{"formula": "Mo3RhV4", "sg": "Pmmm, No. 47", "xc": "r2SCAN", "interband contribution to ε_2 at 3 eV": 24, "interband contribution to ε_2 at 5 eV": 13}
{"formula": "C26H20O4", "sg": "P-1, No. 2", "xc": "r2SCAN+rVV10", "electron effective mass [m₀]": 6.50}
{"formula": "Cl6CsHfRb", "sg": "P-31c, No. 163", "xc": "r2SCAN+rVV10 shifted to the HSE06 gap", "static refractive index n(0)": 1.65, "electronic contribution to the dielectric constant": 2.71, "refractive index n (λ = 589 nm)": 1.67, "birefringence in the long-wavelength limit": 0.012, "birefringence value (Δn) at λ = 589 nm": 0.012, "V-number": 35}
{"formula": "NaPd3Sn2", "sg": "P6mm, No. 183", "xc": "r2SCAN", "nearest-neighbour Pd–Sn distance [angstrom]": 2.70, "nearest-neighbour Na–Pd distance [angstrom]": 3.02}
{"formula": "CeKO2", "sg": "R-3m, No. 166", "xc": "r2SCAN+U", "magnitude of e²qQ/h at the O site [MHz]": 0.587, "max. NQR freq. (O) [MHz]": 0.176}
{"formula": "Al8Au4GaLa", "sg": "I4/mmm, No. 139", "xc": "r2SCAN", "⟨q_Bader⟩(La) [e]": 1.54, "⟨q_Bader⟩(Au) [e]": -3.46, "⟨q_Bader⟩(Ga) [e]": -1.59, "⟨q_Bader⟩(Al) [e]": 1.74}
{"formula": "CaLa2Rh", "sg": "R-3m", "xc": "r2SCAN", "interband contribution to ε_2 at 0.5 eV": 72, "interband contribution to ε_2 at 0.75 eV": 41, "interband contribution to ε_2 at 1 eV": 25, "interband contribution to ε_2 at 1.25 eV": 21, "interband contribution to ε_2 at 1.5 eV": 16, "interband contribution to ε_2 at 2 eV": 10}
{"formula": "Mo2Se3Te", "sg": "P-6m2, No. 187", "xc": "r2SCAN+rVV10 shifted to the HSE06 gap", "static refractive index n(0)": 3.75, "electronic contribution to the dielectric constant": 14.1, "refractive index n (λ = 589 nm)": 4.49, "birefringence in the long-wavelength limit": 0.803, "birefringence value (Δn) at λ = 589 nm": 1.139, "direct absorption onset at α = 1 μm⁻¹ [eV]": 1.45}
{"formula": "monoclinic InSe", "sg": "C2/m", "xc": "r2SCAN+rVV10 shifted to the HSE06 gap", "refractive index n for 589 nm light polarised normal to (001)": 3.32, "n (E ∥ b, λ = 589 nm)": 3.43, "RI at 589 nm (along a)": 4.32}
{"formula": "CaCuS3Sc", "sg": "Pnma, No. 62", "xc": "r2SCAN", "⟨q_Bader⟩(Ca) [e]": 1.55, "⟨q_Bader⟩(Cu) [e]": 0.44, "⟨q_Bader⟩(Sc) [e]": 1.85, "⟨q_Bader⟩(S) [e]": -1.28}
{"formula": "Rh8SbTe2", "sg": "Immm, No. 71", "xc": "r2SCAN", "ρλ product along the least favorable axis [×10⁻¹⁶ Ω m²]": 17.0}
{"formula": "Zr6C2NS3", "sg": "C2/m", "xc": "r2SCAN", "ρλ product along the least favorable axis [×10⁻¹⁶ Ω m²]": 83.3}